Computed values

## Au2 Cs2 Hf1 Se4 [C222]
DD-RSH-CAM results
computed minimum vertical band gap: 2.743 eV

## B2 MgY [Pm-3m]
DFT-LDA results
incompressibility: 46 GPa
observed: bulk modulus = 42 GPa (Voigt average from measured stiffnesses)

## Au2 Cu1 Pd5 [I4/mmm], +1.5% axial strain in the [100] direction
DFT (r2SCAN) results
density of states within about 0.2 eV of the Fermi energy: 0.916 states/eV per atom
ΔE vs. the undeformed cell: 1.450 meV atom⁻¹
σ_uniaxial (tensile > 0): 1.870 GPa

## C2 Mg1 N2 Se2 [P21/c], under 3 GPa pressure
HSE06+D3 results
average volume per atom: 17.1 Å3/atom